Simulation summary

Within r2SCAN-L, a Sr atom occupying a Mo lattice site in MoAl<sub>5</sub> [C2/c] (1 in 6) (remark: doubtful: it includes the strain energy of another functional's geometry) is found to have a substitutional energy of 4.39 eV. Ti substituting for Ru in RuH [Fm-3m] (1 in 16) was studied in DFT-LDA (remark: doubtful: it includes the strain energy of another functional's geometry), where its substitutional energy equals -2.41 eV.